Calculated properties

When TiMnCo4 (F-43m, cubic) is calculated with r2SCAN (remark: doubtful), the DOS within ~0.4 eV of E_F is 0.882 states/eV per atom, the spin polarization around the Fermi energy is -52.30 % and the maximum site-projected spin moment is 3.762 μB.